| formula | space group | method | largest atomic spin magnetic moment [Bohr magnetons] |
|---|---|---|---|
| orthorhombic cesium manganese tin fluoride CsMnSnF₇ | Cmcm, #63 | PBE+U | 4.690 |